DFT results

crystal, symmetry, functional, remark, result
VHfF6, No. 225, DFT (r2SCAN), the magnetic order is undecided, largest atom-resolved magnetic moment 2.25 Bohr magnetons; magnetisation μ0M 0.26 T
RuScCa2O6, No. 14, DFT (r2SCAN), -, largest atom-resolved magnetic moment 1.57 Bohr magnetons; magnetisation μ0M 0.00 T; energy gain of the FM state over the most stable alternative spin configuration -40 meV per magnetic atom